Computed values

Task: estimate the DFT-r2SCAN result for C on O's site next to N on O's site in α-Al2O3 (R-3c) (charge 0, C1 symmetry, local vibrational mode: the only one) (remark: its lab check passed, but had no case like this).
Answer: harmonic vibrational frequency shift on substituting ¹³C for the defect's ¹²C -22.1 cm-1 and isotopic shift in harmonic frequency on replacing the defect's ¹⁴N with ¹⁵N -3.5 cm-1

Task: estimate the ωB97M-V//r2SCAN+rVV10 result for EtSH adsorbed on bare Ge(111), with adatoms and rest atoms (2×2) (coverage 0.60 per nm², intact) (remark: the same calculation in r2SCAN+rVV10 missed its lab check; a bond of the surface opens).
Answer: electronic adsorption energy ΔE$_{ads}$, exothermic negative -0.72 eV

Q: What does DFT-r2SCAN give for Ti substituting for Mo at the coincidence interface of tetragonal MoSi2(110) with bcc Ta(110) (one solute atom per 1.06 nm², matched at 3:7 surface cells, rotated by 24.7°, Ta strained by 1.4% and -3.1%) (remark: this method missed its lab check; an idealized interface, with no sites tried inside the Ta; the conductor would break within itself first)?
A: The change in ideal work of separation per segregant atom, Rice-Wang thermodynamic model, segregant on the MoSi$_{2}$ fracture surface (negative if embrittling) is -0.51 eV and the change in work of separation per unit area, solute on the MoSi$_{2}$ fracture surface is -0.08 J m⁻².

Task: estimate the PBE0-D3(BJ) on r2SCAN+rVV10 geometries result for the reaction Si-Si + NH3 → Si-NH2 + H-Si of one molecule with one Si-Si bond in SiOₓ glass (x = 1.75, simulated as Si$_{40}$O$_{70}$) (bond length 2.3 Å (site chosen for a low product energy), attacked Si bonded to 3 O and 1 Si, leaving Si bonded to 3 O and 1 Si, angles to the bond 110°, 110° and 111°) (remark: not checked against measurements; the glass is a bond-switching model).
Answer: energy of the molecular precursor state relative to the gas-phase molecule plus the empty glass -0.09 eV

Q: What does DFT-r2SCAN give for an O atom (bonded to 3 In and 1 Zn; 2.90 Å from the defect) at interstitial H (charge +1; as a hydroxyl; nearest metals In at 2.6 Å, In at 2.6 Å, In at 2.6 Å, In at 2.8 Å and Zn at 2.8 Å) in amorphous oxide of In and Zn in the atomic ratio 5:1 (remark: not checked against measurements; a learned potential made the glass; includes a lasting rearrangement of the glass; without the cell's charged background, about 0.2 eV higher per unit of positive charge; with the core hole its sign may differ)?
A: The initial-state oxygen 1s core-electron binding energy minus its mean value in the film without defects is 0.28 eV and the initial-state O 1s core-level shift (CLS) from the same atom's binding energy in the pristine structure is 0.13 eV.

Task: estimate the RPBE//rev-vdW-DF2 result for the reaction Ru(PF3)2* → Ru(PF3)* + PF3* on Ru/Si-terminated CsCl-type RuSi(110) precovered with 6.2 P per nm² (0.97 nm² cell) (remark: this method puts whole depositions too far uphill; the surface itself rearranges; the layer rearranges into a higher form than its reference, and a lower one may exist).
Answer: reaction energy with each species adsorbed separately 0.43 eV

Task: estimate the result of a mean-field microkinetic model on RPBE//rev-vdW-DF2 (worse than guessing on published processes) for thermal ALD of MoSi2 on Mo/Si-terminated tetragonal MoSi2(110) from MoO2Br2, then Si2Cl6, then H2 (doses: 10 Pa for 2 s then 100 Pa for 10 s then 100 Pa for 10 s, with 5 s purges) (remark: this model missed its lab check; some by-products' volatility is assumed; self-limited growth, with solid SiO2 favoured).
Answer: net per-cycle Mo growth at 300 °C 0.39 atoms/nm² and net per-cycle Si growth at 300 °C 0.76 atoms/nm²

Q: What does optB86b-vdW on r2SCAN geometries give for vacancy-mediated lithium diffusion in VN (P$\bar{6}$m2, no. 187) (V-site substitutional–vacancy pair, vacancy also on the V site) (remark: not checked against measurements; a structure wasn't relaxed in its final electronic state; activation energies built on it missed their lab check)?
A: The migration energy in the (001) plane is 2.10 eV, the E$_{m}$ (3D), upper bound is 3.22 eV and the maximum saddle-point energy of the dopant-moving jumps, with the lowest dopant–vacancy pair as zero is 0.50 eV.